DFT results

C18H12F4 [P-1] by r2SCAN+rVV10 → elastic stiffness C45 -2.6 GPa, elastic stiffness C46 -4.2 GPa, elastic stiffness C56 4.2 GPa